DFT results

1. In₈TeS₂Se₅, neutral missing In atom (v_In) (site 1 of 8) in a sheet, cell size N_atoms = 32: HSE06 (remark: doubtful) work function 5.7 eV
2. Ga₂Co [I4/mmm, tetragonal], (100) surface plane, slab thickness = 7.9 Å: TM work function 4.6 eV
3. TaPd3 [P21/m], (001) surface, 9.0 Å film: r2SCAN+SOC work function 4.8 eV
4. Sr2AuCu [P21/m], (010) surface, 8.9 Å film: HSE06 work function 2.8 eV
5. RbKPtTe2 [Imm2], (100) surface, 10.0 Å film: vdW-DF2 (remark: doubtful) work function 3.3 eV
6. HfPd3 [R-3m], (0001) surface, 4.6 Å film: HSE06 work function 4.8 eV
7. Mo₄Zr, (100)-oriented film, slab thickness ca. 7 Å, Miller indices {210} referred to the underlying cubic lattice: vdW-DF2 work function 4.0 eV
8. CoNi4Al5 [C2/m], (100) surface, 11.7 Å film: r²SCAN work function 4.4 eV
9. LaRuSi2 [P21/m], (010) surface, 10.2 Å film: HSE06 work function 3.6 eV
10. Pd₂Ge [I4/mmm, tetragonal], (100) surface plane, slab thickness = 13.9 Å: HSE06 work function 4.7 eV
11. MnMoNbTa [P4mm, tetragonal], (110) surface plane, slab thickness = 6.6 Å: r²SCAN (remark: doubtful: the cells may be in different spin or electronic states, so their differences needn't come from the stated change) work function 4.6 eV
12. GaCu₄Pd₇ [P-3m1, trigonal], (10-10) surface plane, slab thickness = 11.0 Å: PBEsol work function 4.9 eV
13. Sc₂PBi [R-3m, rhombohedral], (11-20) surface plane, slab thickness = 9.5 Å: r2SCAN+SOC work function 4.1 eV
14. CuNi₂Ru [R3m, rhombohedral], (11-20) surface plane, slab thickness = 6.4 Å: r²SCAN work function 4.4 eV
15. ZnRh₂ [I4/mmm, tetragonal], (001) surface plane, slab thickness = 21.9 Å: r²SCAN work function 5.1 eV
16. Mn₂Nb Laves phase, (10-10) surface plane, slab thickness = 8.2 Å: LDA work function 4.0 eV
17. NiCo₃ [Pm-3m, cubic], (111) surface plane, slab thickness = 4.0 Å: PBEsol work function 5.1 eV
18. AlRuCrHf [F-43m, cubic], (110) surface plane, slab thickness = 19.8 Å: r²SCAN (remark: doubtful) work function 4.4 eV
19. ReTaSi [P-62m, hexagonal], (10-10) surface plane, slab thickness = 11.8 Å: r2SCAN+SOC work function 4.6 eV
20. Zr₃Hf₂Se₄Te₆ [Cm, monoclinic], nanosheet, 2-layer: rev-vdW-DF2 work function 5.0 eV
21. AuTa₄SiC₂ [P-6m2, hexagonal], (11-20) surface plane, slab thickness = 7.9 Å: r²SCAN work function 4.2 eV
22. CaY4Pt5, (101) film, about 10 Å thick ({510} on the underlying cubic axes), with Pd for the outermost Pt: r²SCAN work function 3.6 eV
23. CaBi2F8, (100) film, about 8 Å thick (on the ordered crystal's own axes), with Br for the outermost F: BEEF-vdW (remark: doubtful) work function 4.5 eV
24. Al₃CuRu [I4mm, tetragonal], (110) surface plane, slab thickness = 6.6 Å: r²SCAN work function 4.6 eV
25. 1T-TiS2 [P-3m1], sheet, 2 layers: LDA (remark: doubtful) work function 6.0 eV
26. IrNi4 [I4/m], (101) surface, 9.0 Å film: r²SCAN (remark: doubtful) work function 4.7 eV
27. Mg₃CaSr₂, (110)-oriented film, film thickness ~9 Å, plane indexed on the ordered lattice, Ba replacing the outermost Ca atoms: HISS+SOC work function 2.8 eV
28. TiVMoCo [F-43m], (110) surface, 6.3 Å film: LDA work function 4.9 eV
29. SnPdBa [P2₁3, cubic], (001) surface plane, slab thickness = 7.1 Å: HSE06 work function 3.3 eV
30. ZnAg₂La₆ [P-3m1, trigonal], (10-10) surface plane, slab thickness = 14.1 Å: r²SCAN work function 2.8 eV
31. PdHg [P213], (001) surface, 13.0 Å film: r2SCAN+D3(BJ)-ATM+SOC work function 4.5 eV
32. BiPd₄Pt₄ [I4/mmm, tetragonal], (100) surface plane, slab thickness = 8.5 Å: r²SCAN work function 4.8 eV